Simulation summary

- cubic Pd [Fm-3m]: PBE Drude plasma energy (mean over directions) 7.441 eV, resistivity times mean free path, ρλ (mean over directions) 4.135 10⁻¹⁶ Ω m² [experiment: plasma energy = 5.67 eV (from infrared Drude fit, optical)]